Within DFT-r2SCAN, an O atom (bonded to 2 In, 1 Ga and 1 Zn; 3.42 Å from the defect) at an O vacancy holding one H (charge -1; as H on metal; the missing O was bonded to 3 In and 1 Ga; nearest metals Ga at 1.5 Å, Zn at 1.9 Å, Ga at 2.2 Å, Zn at 3.2 Å and Ga at 3.3 Å) in amorphous InGaZnO4 (remark: not checked against measurements; a learned potential made the glass; metals trap two of the electrons, and in HSE06 such forms are almost never as stable as charge +1; without the cell's charged background, about 0.2 eV higher per unit of positive charge; with the core hole its sign may differ) is found to have an initial-state O 1s binding-energy shift (relative to its element's mean in the defect-free film) of -0.55 eV and an initial-state O 1s binding-energy shift (relative to the same atom without the defect) of -0.12 eV.
The reaction GaCl(g) → GaCl* (adsorption of a growth species) on H-passivated AlN(0001) (2×2) surface with N adatoms (1.00 nm² supercell) was studied in HSE06-D3(BJ)//r²SCAN+rVV10 (remark: not checked against measurements; a bond of the slab itself opens), where its adsorption energy (negative if bound) equals -1.41 eV.
Within r²SCAN ΔSCF on r²SCAN+rVV10 geometries, a Cl atom (in Cl2OP; bonded to P) of reacted POCl3 (split into Cl2OP (on Cu) and Cl (on Cu)) on adsorbate-free Cu (111) facet (coverage 1.14 × 10¹⁴ cm⁻²) (remark: not checked against measurements; other products may be lower) is found to have a core-level Cl 2p3/2 binding-energy shift (relative to Cl bonded to P in gaseous POCl3, after adding the adsorbate-free surface's work function) of -3.32 eV, an initial-state part of the Cl 2p3/2 shift (relative to Cl bonded to P in gaseous POCl3, after adding the adsorbate-free surface's work function) of -0.77 eV and a final-state (screening) part of the Cl 2p3/2 shift (relative to Cl bonded to P in gaseous POCl3, after adding the adsorbate-free surface's work function) of -2.55 eV.
A Zn atom (neighbours O at 1.91, 2.00, 2.07 and 2.41 Å; H at 1.65 Å; nearest metal Zn at 2.86 Å; 1.65 Å from the defect) at an O vacancy holding one H (charge -1; as H on metal; the missing O was bonded to 4 Zn; nearest metals Zn at 1.3 Å, Zn at 1.7 Å, Zn at 1.7 Å, Zn at 2.8 Å and In at 3.3 Å) in non-crystalline In-Zn oxide of metal composition In:Zn = 1:3 was studied in r²SCAN ΔSCF (remark: not checked against measurements; a learned potential made the glass; it may ionize in a larger cell; metals trap two of the electrons, and in HSE06 such forms are almost never as stable as charge +1; includes a lasting rearrangement of the glass; without the cell's charged background, about 0.2 eV higher per unit of positive charge), where its core-level Zn 2p binding-energy shift (relative to its element's mean in the defect-free film) equals -0.25 eV.
gaseous PtF2 was studied in ωB97M(2)//PBE0-D3(BJ) (remark: spin-orbit coupling is treated only roughly), where its energy of the broken-symmetry singlet relative to the triplet equals 34.9 kJ/mol.
Within HSE06 on r²SCAN geometries, N on C's site at the 30° Shockley partial in C (Fd-3m) (Burgers vector 1/6⟨112⟩, line along ⟨110⟩, glide plane (111), core structure: glide set, with its core atoms paired along the line, one defect per 10.1 Å of line) (remark: the same calculation in r2SCAN missed its lab check in Si) is found to have a binding energy to the dislocation (positive if they attract, Fermi level 0.07 eV above the valence band) of 0.51 eV and a binding energy to the dislocation (positive if they attract, Fermi level 5.13 eV above the valence band) of 4.06 eV.
a shorted capacitor of tetragonal (P4mm) PbTiO3 (001) between Pt(001) electrodes (25 cation planes thick, ending in PbO, fcc Pt strained to fit the film, abrupt single-domain model, planes counted from the interface that the polarization points away from) was studied in r²SCAN+rVV10 (remark: not checked against measurements), where its density of states at the Fermi level in cation plane 1 equals 0.13 per eV per cation, its density of states at the Fermi level in cation plane 2 equals 0.033 per eV per cation, its density of states at the Fermi level in cation plane 3 equals 0.0047 per eV per cation, its density of states at the Fermi level in cation plane 4 equals 0.0012 per eV per cation, its density of states at the Fermi level in cation plane 5 equals 0.00014 per eV per cation and its density of states at the Fermi level in cation plane 6 equals 4.3e-05 per eV per cation.
wurtzite GaN with 12.5% Mg and 12.5% Ge on the cation sublattice (σ = 0, single SQS configuration, Ga36Mg6Ge6N48) was studied in DFT-HSE06 (remark: this method missed its lab check), where its theoretical band gap (counting any defect levels) equals 2.58 eV.
Within ωB97X-D3(BJ), gaseous BHBr2⁺ (doublet, cation of: dibromoborane) is found to have a Hirshfeld charge on the B atom of 0.24 e, a Hirshfeld charge on the H atom of 0.03 e, a Hirshfeld charge on each Br atom of 0.37 e, a Hirshfeld spin population on the B atom of 0.01, a Hirshfeld spin population on the H atom of 0.00 and a Hirshfeld spin population on each Br atom of 0.49.
Within RPBE ΔSCF on r²SCAN+rVV10 geometries, a surface Si atom (bonded to 2 Si and 4 Ti, and to Mo of the adsorbate; 0.1 Å below the adsorbate-free surface's top heavy atom; one of 2 alike) beside reacted MoF6 (split into F4Mo (on Si and Ti) and 2 × F (on Ti)) on TiSi2(001) (Strukturbericht C54, clean surface) (coverage 0.64 × 10¹⁴ cm⁻²) (remark: its lab check passed, but had no case like this; the thin slab distorts; the surface is metastable, as it has a lower form; other products may be lower) is found to have a core-level Si 2p3/2 binding energy (from the Fermi level, calibrated to one measured line) of 99.21 eV and a core-level Si 2p3/2 binding-energy shift (relative to the substrate's own line) of 0.13 eV.
Within r²SCAN with HSE06 band edges, Ta replacing Ga (Ta_{Ga}) in zinc-blende gallium monoarsenide (F-43m) (remark: a charge may not be stable) is found to have a highest stable charge of 2 e.
the reaction Co(CH2CHCH2)(CO)3(g) + 2/3 Si3H8(g) → CoSi2(s) + CH3CHCH2(g) + 3 CO(g) + 13/6 H2(g) was studied in ωB97M-V with measured sublimation enthalpies and rev-vdW-DF2's formation energy of the solid (remark: this method missed its lab check), where its reaction enthalpy at 298 K equals -2.36 eV.
Ru(chd)(CO)3 adsorbed on Al-terminated RuAl(100) (chd: 1,3-cyclohexadiene) was studied in rev-vdW-DF2 (remark: an adsorbed state has a lower form, perhaps behind a barrier), where its zero-point energy change on adsorption equals -0.03 eV, its net Bader charge on the adsorbate equals -1.84 e, its work function change on adsorption (one adsorbate per 1.61 nm²) equals 0.17 eV and its highest harmonic wavenumber of the adsorbate equals 3095 cm-1.
Within r²SCAN+rVV10, Ti(OiPr)4 adsorbed on bare anatase TiO2(101) (adsorbed without dissociation, 0.52/nm²) (remark: at best metastable, as a reacted form is lower in r2SCAN+rVV10) is found to have a net Bader charge on the adsorbate of 0.18 e and a vacuum level shift on adsorption of -0.82 eV.
Within r²SCAN on r²SCAN+rVV10 geometries, an interstitial O at the 180° domain wall on (010) in polar orthorhombic (Pca21) HfO2 (with the tetragonal pattern reversed and the polar layers in register, which is locally Pbca, charge -2, defect at (0, 0, 0.5) of the non-polar parent's cell, one defect per 53 Å² of wall, wall moving with oxygen crossing the cation plane) (remark: not checked against measurements) is found to have a barrier for the same area of wall without the defect of 0.856 eV.
Within HSE06 ΔSCF on r²SCAN+rVV10 geometries, a C atom (bonded to 3 C and Y; one of 3 alike) of gaseous tris(methylcyclopentadienyl)yttrium (Y(MeCp)3) (molecule in vacuo) (remark: its lab check passed, but lacked some of these elements) is found to have a core-level C 1s binding energy (from the vacuum level, calibrated to one measured line) of 289.79 eV and a core-level C 1s binding-energy shift (relative to C bonded to 4 H in gaseous CH4) of -1.05 eV.